[r2SCAN on HSE06 geometries] bixbyite In2O3 (Ia-3), N on O's site next to Ti on In's site, charge +3, spin 1/2, on the In site with 6 O at a mean 2.19 Å, about C1 symmetry, nucleus: In with 5 O at 2.12 to 2.17 Å and 1 N at 2.52 Å, 2.52 Å from the atom with the most spin: NQCC of ¹¹⁵In = 177 MHz, site spin magnetisation (Voronoi-cell integration) = 0.009 electrons